DFT results

We ran r2SCAN meta-GGA on BaCuGe (space group P-6m2) (remark: doubtful: two programs disagree under PBEsol) and found that its resistivity times mean free path, ρλ (along c) is 94.61 10⁻¹⁶ Ω m².
We ran PBEsol+D3 on CsK₂AgO₂ (space group I4/mmm) and found that its mean electron mass is 0.85 electron masses.
We ran BEEF-vdW on Cs4BeP2 (space group R-3m) and found that its mean electron mass is 0.34 electron masses.
We ran optPBE-vdW on CaMgGe (space group P4/nmm) and found that its energy of formation is -0.6 eV per atom.
When chalcopyrite ZnGeP₂ (space group I4̄2d) (+2.4% (001) biaxial strain) is calculated with GW (G₀W₀@r²SCAN), the computed smallest direct gap is 1.727 eV. In the lab, unstrained ZnGeP2 (chalcopyrite, I-42d) shows a smallest direct gap of 2.37 eV (300 K, A transition, pseudodirect material).
We ran r2SCAN meta-GGA on VIrPb (space group F4̄3m) and found that its mean electron mass is 0.46 electron masses.
We ran r2SCAN meta-GGA on V₂MoN₃ (space group R32) and found that its density is 7.320 g/cm³, its mean distance to the nearest neighbour is 2.079 Å, its lattice constant a is 4.825 Å, its lattice constant c is 8.097 Å, its mean distance from Mo to its 6 nearest neighbours is 2.109 Å and its mean distance from V to its 6 nearest neighbours is 2.095 Å.
When MnCuGa (space group P6₃/mmc) ((112̄0)-plane biaxial strain: +2.4%, cell clamped out of plane) is calculated with SevenNet-l3i5 (machine-learned potential), the lowest optical phonon at the zone centre (negative if imaginary) is 48.95 cm⁻¹.
We ran PET-OMAD-S (machine-learned potential) on cinnabar-type HgTe and found that its bulk modulus is 32 GPa. In experiments on HgTe (F-43m), the bulk modulus is 45.5 GPa.
When CsSiTe₃ (space group P1̄) is calculated with DFT (PBEsol) (remark: doubtful), the mean electronic relative permittivity is 8.769 and the long-wavelength refractive index (mean over directions) is 2.961.
We ran DFT (PBEsol) on ZnFeSb (space group P4/nmm) (on the lattice of CuFeSb) and found that its lowest optical phonon at the zone centre (negative if imaginary) is 106.3 cm⁻¹.
We ran r²SCAN+D3(BJ) on MgNb₂O₆ (space group P2₁/c) (remark: doubtful) and found that its mean electron mass is 1.65 electron masses.
When MgHgSi₂As₄ (space group I4̄) is calculated with WC, the mean electron mass is 0.06 electron masses.
When SnPb₂O₄ (space group P1) ((001)-plane biaxial strain: +4.5%, cell clamped out of plane) is calculated with r²SCAN+rVV10, the energy relative to the unstrained cell is 26.35 meV/atom and the mean in-plane stress, positive in tension is 4.933 GPa.
We ran PBEsol+DMFT on TiPt₅ (space group Cmmm) and found that its largest lasting moment of a d shell in the paramagnet is 0.000 μB, its largest instantaneous moment of a d shell is 1.546 μB and its mass enhancement of the quasiparticles is 1.016.
When SrIrGe₂ (space group R3̄m) is calculated with r2SCAN meta-GGA, the volume is 21 Å³ per atom.
We ran r²SCAN+D3(BJ)-ATM on Ca₅Se₄Te (space group I4/m) (-3% (001) biaxial strain) and found that its volume is 26 Å³ per atom.
When kotulskite (PdTe) (space group P63/mmc) is calculated with rev-vdW-DF2, the density of states within about 0.2 eV of the Fermi level is 0.542 states/eV per atom and the mean Fermi velocity is 5.593 10⁵ m/s.
When In₂Al₄P₃Bi₃ (space group P3m1) is calculated with DFT (PBEsol), the energy of formation is -0.1 eV per atom.
We ran r²SCANh on KCsLiVTe₄ (space group I4̄) and found that its computed smallest direct gap is 1.528 eV.
When Sr₂CuO₃ (space group Immm) (+2.4% (001) biaxial strain) is calculated with DFT (PBEsol), the density of states within about 0.2 eV of the Fermi level is 0.113 states/eV per atom, the energy relative to the unstrained cell is 8.998 meV/atom and the mean in-plane stress, positive in tension is 4.021 GPa.
We ran WC on Al₆Si₅ (space group R3̄c) (-2.4% (0001) biaxial strain) and found that its energy relative to the unstrained cell is 11.09 meV/atom and its mean in-plane stress, positive in tension is -3.935 GPa.
When NiPd₃Zn₄As₄ (space group P4̄3m) is calculated with MACE-MPA-0 (machine-learned potential), the bulk modulus is 97 GPa.
We ran DFT-LDA on TiZrSn₂Bi₂ (space group P4mm) and found that its elastic constant C33 is 176.9 GPa, its elastic constant C44 is 57.42 GPa, its Poisson's ratio (Hill average) is 0.227, its longitudinal speed of sound in a polycrystal is 4.248 km/s, its transverse speed of sound in a polycrystal is 2.524 km/s and its elastic Debye temperature is 293.4 K.
We ran r2SCAN meta-GGA on NiMgZn5 (space group P4/mmm) and found that its density is 6.425 g/cm³, its mean distance to the nearest neighbour is 2.520 Å, its lattice constant a is 4.106 Å, its lattice constant c is 6.283 Å and its mean distance from the Mg site to its 12 nearest neighbours is 2.815 Å.
We ran DD-RSH-CAM on Sn3S2Se4 (space group P3m1) (+1% uniaxial strain along [0001]) and found that its computed smallest direct gap is 1.892 eV.
We ran DFT (PBEsol) on K2WO4 (space group Fd-3m) and found that its static permittivity is 6.
We ran HSE06 hybrid DFT on MnIn (space group P6/mmm) ([112̄0] axis strained uniaxially by +2%) and found that its volume is 23 Å³ per atom.
We ran DD-RSH-CAM on 2H delafossite CuAlO₂ and found that its computed smallest direct gap is 5.090 eV.
We ran DFT (PBEsol) on Y₂Sc₂AlN₅ (space group Immm) and found that its volume is 12 Å³ per atom.
When VNi₆In (space group P4/mmm) is calculated with PET-OMat-S (machine-learned potential), the volume is 12 Å³ per atom.
We ran MACE-MPA-0+D3(BJ) (machine-learned potential) on Tl₃Ga₃SeS₂Te₃ (space group P1) and found that its energy of formation is -0.3 eV per atom.